Calculated properties

CoNiSi2 [P4/mmm], -3.6% biaxial strain in the (100) plane by SCAN → density of states within about 0.2 eV of the Fermi level 0.516 states/eV per atom, energy relative to the unstrained cell 16.02 meV/atom, mean in-plane stress, positive in tension -4.999 GPa
ilmenite-type MgGeO3 [R-3] by rigid-ion Morse (force field) → lowest optical phonon at the zone centre (negative if imaginary) 201.8 cm⁻¹
orthorhombic W₃Nb₃PtAg [Pmmm, No. 47] by DFT (r2SCAN) → formation energy 0.11 eV/atom
hexagonal Ti₃P₂S₃ [P6̄2m, No. 189] by PET-OMat-S (machine-learned potential) → elastic constant C11 218.6 GPa, elastic constant C12 107.8 GPa, elastic constant C13 29.92 GPa, elastic constant C33 125.5 GPa, elastic constant C44 -74.39 GPa